DFT results

Pd₆NiIn₅ (No. 71) by HSE06 (remark: doubtful: it includes the strain energy of another functional's geometry) → formation energy from the elements -0.60 eV/atom
Ba₃Ag₂Sn₂ (No. 12) by r2SCAN+SOC (remark: doubtful: it includes the strain energy of another functional's geometry) → formation energy from the elements -0.56 eV/atom
Hf₄Ti₈BiSb₃ (No. 8) by PBEsol → formation energy from the elements -0.38 eV/atom
MgIrP (No. 189) by PBEsol → formation energy from the elements -0.64 eV/atom
tantalum diselenide (No. 187) by rVV10 → formation energy from the elements -0.73 eV/atom
Pb₄STeSe₂ (No. 11) by HSE06 → formation energy from the elements -0.55 eV/atom
tetragonal strontium tungstate by mBEEF → formation energy from the elements -2.92 eV/atom; vs experiment: formation enthalpy = -393 kcal/mol (298 K)
Zr₂TiAu (No. 123) by r2SCAN+SOC (remark: doubtful: it includes the strain energy of another functional's geometry) → formation energy from the elements -0.32 eV/atom
W₃S₄TeSe (No. 44) by SG4 (remark: doubtful: it includes the strain energy of another functional's geometry) → formation energy from the elements -0.66 eV/atom
Hf₂Se₃ (No. 11) by PET-OMAD-S (machine-learned potential) → formation energy from the elements -1.28 eV/atom
La₃ScI₄Br₄ (No. 8) by r2SCAN+D3(BJ) → formation energy from the elements -1.92 eV/atom
WInO4 (P-3m1) by HSE06 → formation energy from the elements -1.86 eV/atom
Si₂GeSn (No. 10) by rSCAN → formation energy from the elements 0.15 eV/atom
boron monoselenide (No. 42), 2D form, 1L nanosheet by rVV10 → formation energy from the elements -0.05 eV/atom
Mn₂Ag₂AlS₆ (No. 12) by LDA (remark: doubtful: it includes the strain energy of another functional's geometry) → formation energy from the elements -0.58 eV/atom
K₄AuCuAs₂ (No. 12) by r²SCAN → formation energy from the elements -0.55 eV/atom